First-principles data

formula & symmetry & functional & result \\
\hline
orthorhombic Th2Se5 & No. 60 & r²SCAN & energy separation between the two highest valence bands 0.00 eV \\
trigonal InPd2S3 & No. 164 & r²SCAN & mean imaginary dielectric constant ε₂ due to interband transitions at wavelengths of 800 to 2500 nm 26 \\
rhombohedral CaNa4P2 & No. 166 & HSE & calculated Eg (direct) 1.62 eV; calculated band gap including spin-orbit coupling 1.58 eV \\
orthorhombic Rh2Hf & No. 65 & r²SCAN & DOS at EF with SOC 0.58 per eV per atom; E_coh with spin-orbit coupling 6.40 eV atom⁻¹ \\